{"formula": "B₂NP", "sg": "R3m, rhombohedral", "xc": "B3LYP", "computed min. direct gap [eV]": 2.990}
{"formula": "ordered CdSe₀.₅Te₀.₅", "sg": "P3m1, trigonal", "case": "ε_biax = +1.6% in the (0001) plane", "xc": "GGA-PBE", "mean atomic volume [Å3/atom]": 33.6}
{"formula": "15R-ZnS", "sg": "R3m", "case": "-3% biaxial strain in the (0001) plane", "experiment": "unstrained ZnS (phase not stated): electron mass 0.27 m_e (300 K, zincblende and wurtzite not distinguished)", "xc": "LDA", "conduction-band effective mass [m₀]": 0.16}
{"formula": "Ge3N4", "sg": "I-43d", "xc": "GGA-PBE", "computed min. direct gap [eV]": 1.884}